Simulation summary

When the (11-20) surface of RbLiTeCl6 (P312) (film 9.9 angstroms in thickness) is calculated with r2SCAN, the EA is 4.53 eV.

When AuAlSe2 (C2/m) is calculated with HISS, the V/N is 22.7 Å³/atom.

When Cs2K2OsO4 (C2/m) is calculated with r2SCAN, the effective mass of electrons is 2.15 m0.

When the (11-20) surface of Sc2CS (P63/mmc) (6.8 Å film) is calculated with r2SCAN, the nearest-neighbor distance averaged over all atoms is 2.250 Å, the distance between the top and bottom atomic planes of the slab is 5.712 Å and the shortest interatomic contact is 2.115 Å.